First-principles data

Within r2SCAN, In₃BP₃Sb (P3m1) (cell parameters taken from Ga₃BP₃Sb) is found to have a lowest q = 0 optical phonon frequency ν_opt (minus sign if imaginary) of -78.37 cm^-1.
Within BEEF-vdW, CdPbTe2 (R3m) is found to have a cell volume per atom of 43 Å^3/atom.
VRu (P4/nmm) was studied in r2SCAN, where its ρ(300 K) equals 26 μΩ cm.
Within HSE06, Rb₂PtSe₂ (rubidium platinum selenide) (Immm) (cell parameters taken from Rb₂PtS₂) is found to have a calculated smallest direct gap of 2.806 eV.
Within HSE06+BSE, YAsO₃ (R3m) is found to have a binding energy E_bind of the lowest momentum-direct exciton of 0.975 eV, a lowest bright exciton energy of 4.777 eV and a refractive index n at 589 nm with electron-hole interaction of 2.027.
AgScSSe (R-3m) was studied in HSE06, where its calculated E_gap equals 2.3 eV.
Within HSE12s, LaZnSi (lanthanum zinc silicide) (P6₃/mmc) is found to have an elastic stiffness coefficient c33 of 121.2 GPa, an elastic stiffness coefficient c44 of 62.74 GPa, a Poisson's ratio (Voigt–Reuss–Hill average) of 0.189, a speed of sound (longitudinal, polycrystalline) of 5.344 km s⁻¹, a polycrystalline transverse sound velocity of 3.311 km s⁻¹ and a Debye temperature from elastic wave velocities of 383.8 K.
Within r2SCAN, intermetallic MoNi₅ (P-1) is found to have a density of states within about 0.4 eV of the Fermi energy of 0.998 states/eV per atom and a largest normal-mode wavenumber at the simulation cell's Brillouin-zone center of 287.9 cm^-1.
Within PBEsol, Ba₃SrTa₂O₉ (barium strontium tantalum oxide) (P-3m1) is found to have a lowest q = 0 optical phonon frequency ν_opt (minus sign if imaginary) of -110.5 cm^-1, a mean high-frequency relative permittivity of 4.445, a zero-frequency electronic refractive index (directional average) of 2.108 and a birefringence (ne − no) of -0.076.
Within r2SCAN+D3(BJ), Lu2S3 (Pnma) is found to have a cell volume per atom of 20 Å^3/atom.
Mo₃TiC₂Sn₂ (P3m1) was studied in PET-OMAD-S (machine-learned potential), where its incompressibility equals 161 GPa.
HgPb₂STe₂ (Imm2) was studied in HSE06, where its enthalpy of formation equals -0.3 eV per atom.
Hg₂Sn₂Bi₃As (mercury tin bismuth arsenide) (C2) was studied in HSE06 (remark: doubtful: it includes the strain energy of another functional's geometry), where its enthalpy of formation equals 0.1 eV per atom.
ordered Hf₁.₅Zr₀.₅InC (P3m1) was studied in BLYP, where its cell volume per atom equals 19 Å^3/atom.
Within rev-vdW-DF2, CoBiS (Pmn21) is found to have a cell volume per atom of 18 Å^3/atom.
Within r2SCAN, Zn₃InSnSe₂ (zinc indium tin selenide) (R-3m) is found to have a cell volume per atom of 21 Å^3/atom.